{"compound": "orthorhombic Cu3 Ga1 Ge4 Y2", "space_group": "C222", "system": "lithium substitutional on copper (Li_Cu) (4-fold site), 1/9 substitution", "method": "HSE12", "N(E) within ~0.4 eV of EF [states/eV per atom]": 0.127}
{"compound": "hexagonal Mo1 Te8 Ti1 W2", "space_group": "P-6m2", "system": "neutral tungsten vacancy (V_W), 36 atoms per supercell", "method": "r2SCAN+rVV10", "N(E) within ~0.4 eV of EF [states/eV per atom]": 0.473}